r2SCAN+rVV10 predicts that P42/nmc-phase HfO$_2$ whose cation sites are 6.25% Y and whose anion sites are 3.12% H (cell and ions relaxed to zero stress, single Hf$_{30}$Y$_2$O$_{62}$H$_2$ SQS cell) has a mean Born dynamical charge of Y of 3.91 e, a mean Born dynamical charge of Hf of 5.25 e, a mean Born dynamical charge of O of -2.64 e and a mean Born dynamical charge of H of -0.95 e.